Calculated properties

At the r2SCAN level, an In atom (bonded to 6 O; 2.84 Å from the defect) at interstitial H (charge -1; as H on metal; nearest metals In at 1.8 Å, Ga at 2.1 Å, Ga at 2.6 Å, Ga at 2.8 Å and Ga at 2.8 Å) in amorphous InGaZnO4 cooled from the melt at 3 K/ps (remark: not checked against measurements; a learned potential made the glass; usually not the lowest form at this charge; includes a lasting rearrangement of the glass; without the cell's charged background, about 0.2 eV higher per unit of positive charge; with the core hole its sign may differ) shows an initial-state contribution to the In 1s binding energy shift from the average over In atoms in the defect-free film of 0.58 eV and a defect-induced initial-state shift in the In 1s binding energy of the same atom of 0.04 eV.